Computed values

- D024 Pd3Ti (space group P63/mmc, hexagonal), Pb dopant on a Ti site (site 2 of 2), 1 out of 12: r²SCAN+SOC (remark: doubtful: it includes the strain energy of another functional's geometry) substitution energy 1.59 eV
- CIn2Y6 (space group Fm-3m, cubic), (111)-oriented surface, t_film = 22.4 Å: r2SCAN meta-GGA work function φ 3.63 eV